PBE0-D3(BJ)/SMD//B3LYP-D4 with no outer waters predicts that the aqueous conversion of [Fe(C5H7O2)(H2O)4]⁺ (octahedral, quintet, ligand bound by 2 carbonyl O) to [Fe(C5H7O2)(H2O)3]⁺ (trigonal bipyramidal, quintet, ligand bound by 2 carbonyl O) (balanced by liquid water; ligand, in any protonation state: acetylacetonate) (remark: not checked against measurements) has a standard Gibbs energy change at 25 °C of 10.2 kJ/mol.
optB88-vdW//rev-vdW-DF2 predicts that F adatom overlayer on Al/Ir-terminated IrAl(110) (supercell area of 1.02 nm²) (remark: not checked against measurements) has a mean formation energy per adsorbate (1.0 per nm², against F2(g)) of -3.48 eV.